DFT results

Calculations on Ti3Ni4Sb4 (space group I-42m) with r2SCAN yield a Ti RMS displacement per axis at 0 K of 0.041 angstrom, a Ni RMS displacement per axis at 0 K of 0.039 angstrom and a Sb RMS displacement per axis at 0 K of 0.033 angstrom.